First-principles data

[DFT-r2SCAN] orthorhombic BaSi2 (Pnma), F on the Si site (site 2 of 3), 1/16 substitution: total spin magnetic moment of the cell = 1 Bohr magnetons, maximum atom-resolved spin moment = 0.166 Bohr magnetons
[PBEsol+DMFT] HfNb3O8 (R-3m), N substituting for O (site 1 of 4), 12.5% N: maximum long-time d-shell magnetic moment in the paramagnetic phase = 0.904 Bohr magnetons, max. instantaneous d moment = 1.501 Bohr magnetons
[DFT-HSE06] Ge2SeTe (010) (Cm), 4.0 Å thick film: E_vac − E_CBM = 3.87 eV
[HSE06+D3(BJ)] PtV2S6 (C2/m), isolated sheet, 1 ML: work function φ = 5.60 eV